BaPbSn2S4 (C2/m), +1.5% biaxial strain in the (010) plane | PBE | E_strain 2.259 meV atom⁻¹ | ⟨σ_∥⟩ (tension positive) 0.899 GPa
NaMgBO3 (C2/c), -0.5% uniaxial strain along [100] | CHGNet 0.3.0 (machine-learned potential) | E_strain 0.092 meV atom⁻¹ | uniaxial tensile stress (negative in compression) -0.675 GPa
MgCd2HgSe4 (#25), uniaxial strain ε = +1.5% along [010] | PBE | E_strain 0.791 meV atom⁻¹ | uniaxial tensile stress (negative in compression) 0.626 GPa
In5P2As2Sb (#44), biaxially strained by +1.5% in the (001) plane | GFN1-xTB (tight binding) | E_strain 1.940 meV atom⁻¹ | ⟨σ_∥⟩ (tension positive) 0.728 GPa
CrFeB8 (P2/m), -2.4% biaxial strain in the (001) plane | MACE-MPA-0 (machine-learned potential) | E_strain 14.08 meV atom⁻¹ | ⟨σ_∥⟩ (tension positive) -13.20 GPa
ordered Sn0.125Si0.875 (#156), biaxially strained by +1% in the (0001) plane | r2SCAN | E_strain 2.671 meV atom⁻¹ | ⟨σ_∥⟩ (tension positive) 1.985 GPa
LaNi3 (#166), uniaxial strain ε = +1% along [1-100] | PET-OMat-S (machine-learned potential) | E_strain 0.476 meV atom⁻¹ | uniaxial tensile stress (negative in compression) 1.003 GPa
Ba3ZrTi2O9 (#99), (001) biaxial strain, ε_∥ = +2.25%, ε_⊥ = 0 | PBEsol | E_strain 15.08 meV atom⁻¹ | ⟨σ_∥⟩ (tension positive) 8.038 GPa
GeSiN2O (Cc), -2% uniaxial strain along [010] | PBEsol | E_strain 2.946 meV atom⁻¹ | uniaxial tensile stress (negative in compression) -3.348 GPa
InGa2B2P5 (#119), biaxially strained by +0.5% in the (001) plane | PBEsol | E_strain 0.378 meV atom⁻¹ | ⟨σ_∥⟩ (tension positive) 0.963 GPa
Sc2TiSiO7 (#8), uniaxial strain ε = +0.5% along [100] | rigid-ion Morse (force field) | E_strain 0.082 meV atom⁻¹ | uniaxial tensile stress (negative in compression) 0.401 GPa
InGaAlN3 (#9), uniaxial strain ε = -0.8% along [010] | PBE | E_strain 0.608 meV atom⁻¹ | uniaxial tensile stress (negative in compression) -1.879 GPa
Sr3HfSnO7 (#107), biaxially strained by +1.5% in the (001) plane | MACE-MPA-0 (machine-learned potential) | E_strain 5.189 meV atom⁻¹ | ⟨σ_∥⟩ (tension positive) 3.620 GPa
MgCdSiGeO6 (#146), biaxially strained by +0.75% in the (0001) plane | MACE-MPA-0 (machine-learned potential) | E_strain 1.601 meV atom⁻¹ | ⟨σ_∥⟩ (tension positive) 3.271 GPa
ordered Mg0.375Zn0.625O (#6), uniaxial strain ε = +1% along [001] | rigid-ion Morse (force field) | E_strain 0.386 meV atom⁻¹ | uniaxial tensile stress (negative in compression) 1.061 GPa
antifluorite Mg2Pb, uniaxial strain ε = -2% along [110] | PET-OMat-S (machine-learned potential) | E_strain 1.712 meV atom⁻¹ | uniaxial tensile stress (negative in compression) -1.006 GPa